First-principles data

| crystal | system | method | remark | bond length d(F-Hf) [Å] |
|---|---|---|---|---|
| fluorinated monoclinic HfO2(-111) surface (18.3 F/nm²) | surface F atom (bonded to Hf; 0.5 Å below the adsorbate-free surface's top heavy atom) beside intact adsorbed WF6, θ = 0.76 nm⁻² | r²SCAN+rVV10 | the surface is metastable, as it has a lower form; a bond of the surface opens | 1.92 |